DFT results

Nd2NiP2 in Cmc21 | DFT-PBE | cell volume per atom: 21.4 A^3/atom
ordered HfSe1.75Te0.25 in Pm, +3% biaxial strain in the (001) plane | PBE+D3(BJ) | cell volume per atom: 26.0 A^3/atom
Nb6CN2 in P-3m1, -3% biaxial strain in the (0001) plane | rSCAN (remark: doubtful: the average over energy may be far from the value at the Fermi level itself, and can even change the other way) | near-Fermi-level density of states (DOS, window half-width ≈ 0.2 eV): 0.433 states/eV per atom
Pb2S6SbSc in Fm-3m | DFT-PBEsol | enthalpy of formation: -0.43 eV per atom
LaNa2O4Y in C2/m | DFT-r2SCAN | calculated lowest direct band-gap energy E_dir: 4.688 eV
MnSe, 2D sheet | DFT-PBE (remark: not the ground state) | mean nearest-neighbor separation: 2.381 Å | height difference Δz between the highest and lowest atoms: 3.128 Å | lattice parameter along the a axis: 3.592 Å | Mn-site bond length averaged over the 8 nearest neighbours: 2.460 Å
H3O3Sc in P63/m | DFT-PBEsol | ε(0): 19.1
Cu4O8SiSn in P2/m, -1.5% biaxial strain in the (001) plane | DFT-PBE (remark: doubtful: the average over energy may be far from the value at the Fermi level itself, and can even change the other way) | near-Fermi-level density of states (DOS, window half-width ≈ 0.4 eV): 0.543 states/eV per atom
rock salt BaTe | PBEsol0 | calculated band gap Eg: 2.73 eV
PbSe2Ta in P-6m2, at 4 GPa | DFT-PBEsol | near-Fermi-level density of states (DOS, window half-width ≈ 0.2 eV): 0.399 states/eV per atom | average Fermi velocity: 4.958 10⁵ m/s | direction-averaged ωp: 4.312 eV | bare in-plane plasma frequency ωp,ab: 5.028 eV | ωp ∥ c: 2.283 eV | direction-averaged resistivity scaling figure of merit (ρ0λ): 17.85 10⁻¹⁶ Ω m²
B2 PtTi in Pm-3m, at 9 GPa | DFT-PBEsol | lattice parameter along the a axis: 3.097 Å | ρ_calc: 13.58 g/cm3 | mean nearest-neighbor separation: 2.682 Å | minimum distance from Pt to its nearest neighbors: 2.682 Å | longest Pt bond length in the first coordination shell: 2.682 Å | (V − V0)/V0: -3.942 % [measured: PtTi (B2, Pm-3m) at ambient pressure: a = 3.192 Å]
Tm3Mn4Cd4 in Immm | DFT-PBE | lattice parameter along the a axis: 4.729 Å | b: 6.718 Å | lattice constant c: 14.81 Å